HSE06 on r2SCAN geometries gives an O atom (bonded to 3 Ga; 2.41 Å from the defect) at an O vacancy holding one H (charge +1; as H on metal; the missing O was bonded to 3 Ga; nearest metals Ga at 1.8 Å, Ga at 2.2 Å, Ga at 2.3 Å, Ga at 2.8 Å and Ga at 3.4 Å) in amorphous In-Ga oxide (In:Ga = 1:5) (remark: such values missed their lab check; a learned potential made the glass) a quadrupole coupling C_Q of ¹⁷O of 5.91 MHz.

scalar-relativistic r2SCAN predicts that an isolated Na⁰–K⁰ atom pair (lowest-energy electronic solution found, interaction potential in units of the bare nucleus–nucleus Coulomb energy) (remark: not checked against measurements) has a screening function (0.125 Å apart) of 0.438, a screening function (0.15 Å apart) of 0.385, a screening function (0.2 Å apart) of 0.298, a screening function (0.25 Å apart) of 0.234, a screening function (0.3 Å apart) of 0.189 and a screening function (0.35 Å apart) of 0.157.